- ZnSiN2 [P3m1], +3% biaxial strain in the (11-20) plane: DFT (PBE) cell volume per atom 11.3 Å³/atom